Simulation summary

1. AuGaO2 (R-3m), at a pressure of 5 GPa: DFT-HSE06 unit-cell edge length a 2.980 Å, lattice parameter c 18.28 Å, ρ 10.58 g/cc, mean nearest-neighbour (NN) spacing 2.002 Å, shortest O–neighbor distance in the first coordination shell 1.982 Å, distance from oxygen to the furthest atom in its first coordination sphere 2.063 Å